First-principles data

formula	space group	system	method	stiffness of the softest long-wavelength acoustic wave (at 21% shear strain) [GPa]
niobium disilicide	P6$_{2}$22	C40 crystal, shear plane (0001), shear direction [$\bar{1}$2$\bar{1}$0], cell otherwise free to relax	DFT-r2SCAN	8.0